{"compound": "NiCu3Nb2", "space_group": "P6_3/mmc", "method": "PBEsol", "density of states N(E) averaged over approximately EF ± 0.4 eV [states/eV per atom]": 1.012}
{"compound": "VNb2N3", "space_group": "R32", "system": "under uniaxial strain of +2.4% in the [1-100] direction, other dimensions fixed", "method": "MS2", "density of states N(E) averaged over approximately EF ± 0.2 eV [states/eV per atom]": 0.101}
{"compound": "Ni4Rh", "space_group": "I4/mmm", "system": "-1% (001) biaxial strain", "method": "SevenNet-l3i5 (machine-learned potential)", "elastic strain energy [meV per atom]": 1.104, "mean in-plane normal stress in the tension-positive convention [GPa]": -1.577}
{"compound": "GaMnNi2", "space_group": "I4/mmm", "method": "PBEsol", "remark": "doubtful: the average over energy may be far from the value at the Fermi level itself, and can even change the other way", "density of states N(E) averaged over approximately EF ± 0.2 eV [states/eV per atom]": 0.457, "DOS spin polarization near EF [%]": 5.08}